Simulation summary

monoclinic Hf4Mn2FeCo5 in C2/m was studied in MACE-MPA-0 (machine-learned potential), where its volume equals 13.9 Å³/atom.
rhombohedral VRuCoSi3 in R3m was studied in r2SCAN+SOC, where its DOS within ~0.4 eV of EF equals 0.553 states/eV per atom.